| Formula | Symmetry | System | Theory | Result |
|---|---|---|---|---|
| A15 AlNb3 | - | - | r²SCAN | shear modulus 34 GPa; Young's modulus 95 GPa |
| triclinic NbO6SbTi | P-1, triclinic | neutral O vacancy (V_O), O-rich growth conditions | r2SCAN+U | formation energy 4.55 eV |